DFT results

FeSc3O6 (R-3, no. 148) by hybrid DFT (HSE06) → calculated least direct gap 3.78 eV